transition-state theory on r2SCAN+rVV10 predicts that the reaction O-Cu(acac)* + N2H4 → O-Cu(NHNH2)* + Hacac (co-reactant's ligand exchange; following O-H* + Cu(acac)2 → O-Cu(acac)* + Hacac; the grafted Cu is bonded to one O of the surface) on OH-terminated α-cristobalite SiO2(101), 4.9 single SiOH/nm² (1.63 nm² cell) (remark: this method missed its lab check on barriers; the products lie above the transition state) has a log10 of the rate of crossing the barrier in s⁻¹ (from the gas at 1 Torr, per free site, 400 °C) of 0.2, a log10 of the rate constant of crossing the barrier in s⁻¹ (from the adsorbed state, 100 °C) of -7.5, a log10 of the rate constant of crossing the barrier in s⁻¹ (from the adsorbed state, 200 °C) of -3.2, a log10 of the rate constant of crossing the barrier in s⁻¹ (from the adsorbed state, 300 °C) of -0.3 and a log10 of the rate constant of crossing the barrier in s⁻¹ (from the adsorbed state, 400 °C) of 1.7.